Computed values

At the r2SCAN level, Ga3PSe3 [Pc] shows a crystallographic density Dx of 4.81 g/cm^3, an energy relative to competing phases of 5 meV per atom and an E_coh per atom of 3.43 eV atom⁻¹.